Computed values

Q: What does MACE-MPA-0 (machine-learned potential) give for In2GeSiO7 [Cm, #8] (-0.75% biaxial strain in the (100) plane)?
A: The min. optical phonon freq. at Γ (imag. as negative) is 95.02 cm-1.

Task: estimate the MACE-MPA-0 (machine-learned potential) result for Cd6Sb3As [R-3m, #166].
Answer: min. optical phonon freq. at Γ (imag. as negative) -47.66 cm-1